DFT results

| formula | space group | system | method | remark | result |
|---|---|---|---|---|---|
| Ca3Mg2In3 | Immm | (010) surface, film thickness 4.9 Å | GGA-PBEsol | - | surface energy 0.56 J/m² |
| InAl2P3 | Cc | - | r2SCAN+D4 | - | theoretical E_g 1.95 eV |
| Ta2TiPt2Se10 | P1 | - | HSEsol | - | DOS within ~0.4 eV of E_F 0.233 states/eV per atom |
| MnFe2Ni3 | Amm2 | (010) surface, film thickness 6.9 Å | HSE | - | work function Φ 4.07 eV |
| Zr3Zn3N | Fd-3m | P-on-N substitution, 1-in-4 replacement | DFT-LDA | doubtful: the average over energy may be far from the value at the Fermi level itself, and can even change the other way | DOS within ~0.4 eV of E_F 0.657 states/eV per atom |
| Zn2V3O8 | C2/m | neutral V-on-Zn antisite, 26-atom cell | r2SCAN+D3(BJ)-ATM | - | total spin moment per cell 9 μB; max. atomic spin moment m_s 1.178 μB |
| CdZn2Se3 | I-4m2 | Al substituting for Cd, 1 in 5 | TM | doubtful: it includes the strain energy of another functional's geometry | substitution energy 0.70 eV |
| HgZnSe2 | Pna2_1 | (100) surface, film thickness 14.3 Å | HSE | - | theoretical E_g^dir 1.517 eV |
| InSn2Se4 | I-42d | (110) surface, film thickness 3.5 Å | r²SCAN | - | DOS within ~0.2 eV of E_F 0.395 states/eV per atom |
| NiMn2Te4 | I4_1/amd | Al-on-Ni substitution, 1-in-4 replacement | PBEsol+DMFT | - | max. long-lived d moment (PM state) 3.225 μB; maximum instantaneous local moment of a d shell 3.438 μB |
| Cd2SSe | Pmmn | - | PET-OMAD-S (machine-learned potential) | - | E_f -0.50 eV per atom |
| CdIn4P4S | R3m | - | HISS | - | theoretical largest gap near E_F 1.740 eV; theoretical E_LUMO − E_HOMO 1.740 eV |
| HgZnSSe | R3m | - | r²SCAN | - | mean atomic volume 24.3 Å³/atom |
| plumbic oxide | Pnma | - | HISS | doubtful: the average over energy may be far from the value at the Fermi level itself, and can even change the other way | DOS within ~0.4 eV of E_F 0.014 states/eV per atom |
| Mg2TiAu3 | P4/mmm | (110) surface, film thickness 4.5 Å | PBEsol+DMFT | - | max. long-lived d moment (PM state) 1.030 μB; maximum instantaneous local moment of a d shell 1.898 μB; m*/m_band 1.719 |
| Fr2ThI6 | P-3m1 | - | HSE | - | theoretical E_g 4.10 eV |